First-principles data

The reaction C2H5O* → C2H5* + O* at a full inhibitor layer of ethanol (bound by EtOH → C2H5O* + ½ H2; 5.7 per nm²) on bare Ru(0001) (1.57 nm² cell) was studied in RPBE//r2SCAN+rVV10 (remark: r2SCAN+rVV10 missed its lab check on layers' densities and losses; the products may lie far above their lowest places; the reference surface relaxed to a lower form), where its energy of reaction to the adsorbed products equals 0.61 eV.

the O-transfer step from adsorbed MoOF2 to the Mo(111) surface, MoOF2* → MoF2* + O* was studied in RPBE//rev-vdW-DF2 (remark: this method puts whole depositions too far uphill), where its energy change of the surface reaction, each species adsorbed on its own equals 0.20 eV.